a single Cu adatom on Cu(111) with Cr in a quarter of its top layer
functional: transition-state theory on r²SCAN+rVV10 with PBEsol's prefactor
remark: not checked against measurements; the added element's arrangement is assumed
jump rate per path along the easiest diffusion direction at 25 °C: 86000 s⁻¹
jump rate per path along the easiest diffusion direction at 100 °C: 2.7e+06 s⁻¹
jump rate per path along the easiest diffusion direction at 250 °C: 1.3e+08 s⁻¹
jump rate per path along the easiest diffusion direction at 400 °C: 1.2e+09 s⁻¹

isolated Mo adatom on one Re layer pseudomorphic with Ru(0001)
functional: transition-state theory on PBEsol with r²SCAN+rVV10's prefactor
remark: not checked against measurements; the added element's arrangement is assumed
jump rate per path along the easiest diffusion direction at 25 °C: 8800 s⁻¹
jump rate per path along the easiest diffusion direction at 100 °C: 450000 s⁻¹
jump rate per path along the easiest diffusion direction at 250 °C: 4.1e+07 s⁻¹
jump rate per path along the easiest diffusion direction at 400 °C: 5e+08 s⁻¹

Mo self-adatom on Mo(110) with 25 at.% Ga in the outermost layer
functional: transition-state theory on r²SCAN+rVV10
remark: not checked against measurements; the added element's arrangement is assumed
jump rate per path along the easiest diffusion direction at 25 °C: 2e-09 s⁻¹
jump rate per path along the easiest diffusion direction at 100 °C: 3.5e-05 s⁻¹
jump rate per path along the easiest diffusion direction at 250 °C: 2.5 s⁻¹
jump rate per path along the easiest diffusion direction at 400 °C: 1200 s⁻¹

single Cu adatom on a pseudomorphic Cu overlayer one atomic layer thick on W(110)
functional: transition-state theory on r²SCAN+rVV10
remark: not checked against measurements; the added element's arrangement is assumed
jump rate per path along the easiest diffusion direction at 25 °C: 1.7e+07 s⁻¹
jump rate per path along the easiest diffusion direction at 100 °C: 1.8e+08 s⁻¹
jump rate per path along the easiest diffusion direction at 250 °C: 2.7e+09 s⁻¹
jump rate per path along the easiest diffusion direction at 400 °C: 1.2e+10 s⁻¹

single Ru adatom on fcc Co(111)
functional: transition-state theory on RPBE
remark: the same calculation in r2SCAN+rVV10 missed its lab check on barriers; only a scale, as the barrier is under 3 kT
jump rate per path along the easiest diffusion direction at 250 °C: 1.9e+11 s⁻¹
jump rate per path along the easiest diffusion direction at 400 °C: 3.2e+11 s⁻¹